Computed values

(0001) CrGeTe3 surface (R-3), terminated by 3 Te, with Ge beneath, from the bulk band edges / HSE / ionization energy 5.38 eV
(001) α-MnMoO4-type CrO4V surface, terminated by O (out of CrO), with V beneath, from the bulk band edges / r2SCAN+U / ionization energy 7.87 eV
(11-26) rhombohedral Cr2S3 surface, terminated by 3 S, with Cr beneath, from the bulk band edges / HSE / ionization energy 6.17 eV
(100) AgKSe surface (P4/nmm), terminated by a half layer of AgKSe, with AgKSe beneath, from the bulk band edges / r2SCAN+rVV10 / ionization energy 4.11 eV
(331) Cr4CuFeS8 surface (F-43m), terminated by Cr (out of 3 Cr), with a half layer of S, Cu, a half layer of S and 2 S beneath, from the bulk band edges / r²SCAN / ionization energy 4.61 eV
SrTiSi3O9 (P-6c2), (0001) surface, ending in half a plane of SrTi over 3 O, from the bulk band edges / r²SCAN / ionization energy 4.11 eV
(103) Cu2O5S2Sc2Sr3 surface (I4/mmm), terminated by ScO (out of CuScO2), with O beneath, from the bulk band edges / HSE / ionization energy 3.99 eV
(11-1) As4Ba3Si2 surface (C2/c), Ba-terminated, with As beneath, from the bulk band edges / r2SCAN+rVV10 / ionization energy 2.46 eV
(001) CuSe2Y surface (C2/m), Se-terminated, with Y beneath, from the bulk band edges / HSE / ionization energy 5.08 eV
diamond cubic Si (Fd-3m), (111) surface, ending in Si over Si, from the bulk band edges / HSE / ionization energy 5.23 eV; vs measured: ionisation energy 5.38 eV (single crystal, (111) face, 7x7 reconstructed clean surface)
(010) AsK3S4 surface (Pnma), K-terminated, with S beneath, from the bulk band edges / r2SCAN+rVV10 / ionization energy 4.23 eV
(10-17) ordered Sr0.5Ca0.5O surface (R-3m), terminated by a half layer of Ca, with O beneath, from the bulk band edges / HSE / ionization energy 4.25 eV
(114) Bi2BrO4Tb surface (P4/mmm), BiO2-terminated, with TbBr beneath, from the bulk band edges / HSE (remark: 4f levels left out) / ionization energy 6.06 eV
(001) Ag2Se4SiSr surface (I222), Ag-terminated, with 2 Se beneath, from the bulk band edges / HSE / ionization energy 4.71 eV
(001) Bi2Co2NbSc surface (Pmn2_1), Co-terminated, with ScBi beneath, from the bulk band edges / HSE / ionization energy 4.08 eV
(100) Mo2Ni3O11Se surface (P-1), O-terminated, with Ni, O, O and MoO beneath, from the bulk band edges / HSE / ionization energy 7.31 eV
(21-30) 2H-AlP surface, AlP-terminated, with AlP beneath, from the bulk band edges / r²SCAN / ionization energy 5.84 eV
(0001) BiHfO6Sb surface (P-31c), terminated by a half layer of Bi, with 3 O beneath, from the bulk band edges / r²SCAN / ionization energy 5.44 eV
(001) La2Mo3O12 surface (P-42_1m), O-terminated, with Mo beneath, from the bulk band edges / HSE / ionization energy 9.73 eV
(100) FeMnO8P2 surface (Pmn2_1), terminated by 2 O, with MnFeP2O4 beneath, from the bulk band edges / HSE / ionization energy 9.16 eV
(10-12) AlCs6K3Sb4 surface (P6_3/mmc), terminated by a half layer of Cs, with Sb, 2 K, Cs, 2 Cs, K, Al, 2 Cs, 2 Sb and 2 Sb beneath, from the bulk band edges / HSE / ionization energy 2.39 eV
(111) La2MnNiO6 surface (P2_1/c), terminated by 2 O, with 2 O and O beneath, from the bulk band edges / r2SCAN+U / ionization energy 6.04 eV
Hf3TiO8 (P-1), (-112) surface, ending in 2 O over 3 O, from the bulk band edges / r²SCAN / ionization energy 7.23 eV
Ag2MgGeS4 (Pmn21), (120) surface, ending in AgS over Mg, S and S, from the bulk band edges / HSE / ionization energy 6.16 eV
(01-11) Ba3O9Sc2W surface (P-3m1), Sc2WO6-terminated, with O beneath, from the bulk band edges / HSE / ionization energy 6.58 eV
(001) GaSe8Ti2V2 surface (Imm2), terminated by 2 Se, with 2 Se and 2 Ti beneath, from the bulk band edges / r²SCAN / ionization energy 5.33 eV
(110) Sb2SnZn surface (I-42d), Sb-terminated, with ZnSn beneath, from the bulk band edges / HSE / ionization energy 4.77 eV
rhombohedral Bi2Se3 (R-3m), (0001) surface, ending in Se over Bi, from the bulk band edges / r2SCAN+rVV10 / ionization energy 5.73 eV
(001) Magnéli phase O17Ti9 surface, O-terminated, with Ti2O beneath, from the bulk band edges / r2SCAN+U / ionization energy 4.14 eV
(001) Cu3PSSe3 surface (Cm), terminated by a half layer of Cu, with 2 Se beneath, from the bulk band edges / r²SCAN / ionization energy 4.53 eV
(001) orthorhombic InLaO3 surface (Pnma), O-terminated, with 2 O and La beneath, from the bulk band edges / r²SCAN / ionization energy 5.58 eV
(001) MgO4ZnZr surface (Imma), Zn-terminated, with 2 O beneath, from the bulk band edges / HSE / ionization energy 7.00 eV